With LDA, we obtain for cubic AlMo (space group Fd3̄m) (remark: doubtful) a Fermi velocity averaged over the Fermi surface of 4.494 10⁵ m/s.

Calculations on a neutral Snᵢ center in hexagonal BaCuSn (space group P6̄m2) (24-atom host supercell) with r²SCAN yield a density of states within about 0.4 eV of the Fermi energy of 0.557 states/eV per atom.

With r²SCAN+SOC, we obtain for the (010) surface of monoclinic Mo₃Si₄Zr₂ (space group P2₁/c) (13.4 Å slab) a density of states within about 0.2 eV of the Fermi energy of 0.553 states/eV per atom.

Calculations on a (100) film of MnAl (about 8 Å thick (on the ordered crystal's own axes), with Ga for the outermost Al) with LDA yield a net magnetic moment μ of 1.18 μ_B/atom.

Calculations on a neutral Co vacancy in SrCo6S8 (space group R-3) (30-atom cell, from the pure elements) with HSE06 (remark: doubtful: it includes the strain energy of another functional's geometry) yield an E_f of 0.79 eV.

Calculations on Nb4Rh (space group R-3m) with PBEsol yield a lowest Γ-point phonon frequency excluding acoustic modes (imaginary reported as negative) of 145.8 cm⁻¹.

Calculations on a neutral Hgᵢ center in orthorhombic CdHg₄S₂Se₃ (space group Imm2) (relative to the pure elements, supercell of 30 atoms) with PET-OMat-S (machine-learned potential) yield an E_f of 1.33 eV.

Calculations on tetragonal Mo₁₃Nb₂Ta (space group P4/mmm) with PBEsol yield a polycrystalline transverse sound velocity of 3.409 km/s and a Debye temperature Θ_D from the average sound velocity of 452.8 K.